α-cristobalite SiO2(101) surface with 4.9 single silanol groups per nm², band of the Si-O stretch of OH bonded to Hf and Si (one mode per cell) at the reacting site before the step O-HfCl3* + H2O2 → O-HfCl2(OOH)* + HCl (earlier: HfCl4 binds at O-H and loses Cl as HCl), cell area 1.6 nm²
functional: rev-vdW-DF2
mean length of the stretching bonds: 1.688 Å

β-Si3N4(0001) surface terminated with 6.0 NH2 and 6.0 NH per nm², band of the C-C stretch of CH bonded to two C and Hf (the lower in wavenumber of 2 such; one mode per cell) at the reacting site after the step N-H* + HfCp(NMe2)3 → N-Hf(C5H5)(NMe2)2* + HNMe2, cell area 1.5 nm²
functional: r2SCAN+rVV10
remark: the product may have lower forms
mean length of the stretching bonds: 1.415 Å
Cartesian force constant between the bond's two atoms (along the bond): 29.2 eV/Å²

amorphous InGaZnO4 with 6.9 OH/nm², band of the In-O stretch of OH bonded to Ga and In (mixed with the Ga-O stretch of OH bonded to Ga and In; one mode per cell) at the reacting site before the step O-H* + O-AlMe2* → (O)2AlMe* + CH4 (earlier: AlMe3 monomer binds at O-H and loses Me as CH4), cell area 1.2 nm²
functional: DFT (PBEsol)
remark: one small patch, and a learned potential made the glass
mean length of the stretching bonds: 2.108 Å

otherwise H-covered Si(110), band of the antisymmetric Ge-H stretch of GeH3 bonded to Ge (2 modes per cell) at the reacting site after the step Ge2H6(g) → GeH3* + GeH3* (at two bonded surface atoms (bare Ge and bare Ge)), 1.3 nm² cell
functional: DFT (PBEsol)
remark: the product may have lower forms
mean length of the stretching bonds: 1.539 Å

clean Ru(0001) surface, band of the C-H stretch of CH2 bonded to C and two Ru (the lower in wavenumber of 2 such; 2 modes per cell) at the reacting site after the step Et* → CH2=CH2* + H* (earlier: Et is adsorbed alone), cell area 1.0 nm²
functional: rev-vdW-DF2
remark: the product may have lower forms
mean length of the stretching bonds: 1.151 Å